Simulation summary

| compound | space group | theory | result |
|---|---|---|---|
| K1 Na1 O12 V2 W2 | No. 7 | at 0 K, r2SCAN | largest component of the clamped Pockels tensor 30.41 pm/V; clamped (n³r)_max 296.3 pm/V; maximum clamped EO figure of merit n³r/εr (εr in the field direction) 7.28 pm/V |
| Si1 Te2 | No. 122 | at 0 K, r2SCAN | largest component of the clamped Pockels tensor 6.33 pm/V; clamped (n³r)_max 133.2 pm/V; maximum clamped EO figure of merit n³r/εr (εr in the field direction) 14.14 pm/V |
| Al2 N4 W1 | No. 122 | at 0 K, r2SCAN | largest component of the clamped Pockels tensor 0.39 pm/V; maximum clamped EO figure of merit n³r/εr (εr in the field direction) 0.45 pm/V; clamped (n³r)_max 4.7 pm/V |
| ScAlN2 | Pna21 | at 0 K, r2SCAN | largest component of the clamped Pockels tensor 2.51 pm/V; maximum clamped EO figure of merit n³r/εr (εr in the field direction) 1.98 pm/V; clamped (n³r)_max 29.8 pm/V |
| Mo3 O14 V2 | No. 5 | at 0 K, r2SCAN+rVV10 | largest component of the clamped Pockels tensor 12.27 pm/V; maximum n³r (clamped) 119.1 pm/V; clamped (n³r/ε)_max with ε along the field 10.24 pm/V |
| Ba1 S4 Sn1 Sr2 | No. 8 | at 0 K, r2SCAN+rVV10 | largest component of the clamped Pockels tensor 10.32 pm/V; clamped (n³r)_max 142.6 pm/V; maximum clamped EO figure of merit n³r/εr (εr in the field direction) 10.06 pm/V |
| chalcopyrite AgGaSe2 | - | at 0 K, r2SCAN+rVV10 | largest component of the clamped Pockels tensor 4.28 pm/V; maximum n³r (clamped) 92.2 pm/V; clamped (n³r/ε)_max with ε along the field 8.83 pm/V |
| Ca3 F4 S8 Sb4 Sr1 | No. 1 | at 0 K, r2SCAN+rVV10 | largest component of the clamped Pockels tensor 30.30 pm/V; maximum n³r (clamped) 802.9 pm/V; clamped (n³r/ε)_max with ε along the field 41.63 pm/V |
| β-NaVO3 | Pnma | at 0 K, the Pockels tensor | largest component of the clamped Pockels tensor 0.00 pm/V; clamped (n³r/ε)_max with ε along the field 0.00 pm/V; maximum n³r (clamped) 0.00 pm/V |
| La1 Na1 P4 S12 Sn2 | No. 1 | at 0 K, r2SCAN | largest component of the clamped Pockels tensor 19.88 pm/V; maximum clamped EO figure of merit n³r/εr (εr in the field direction) 7.61 pm/V; clamped (n³r)_max 308.4 pm/V |
| Na1 Pr1 Se3 Sn1 | No. 5 | at 0 K, r2SCAN+rVV10 | largest component of the clamped Pockels tensor 19.53 pm/V; maximum n³r (clamped) 516.9 pm/V; clamped (n³r/ε)_max with ε along the field 13.87 pm/V |
| CsInGe2I6 | R3 | at 0 K, r2SCAN+rVV10 | largest component of the clamped Pockels tensor 67.69 pm/V; maximum n³r (clamped) 1258.3 pm/V; clamped (n³r/ε)_max with ε along the field 47.38 pm/V |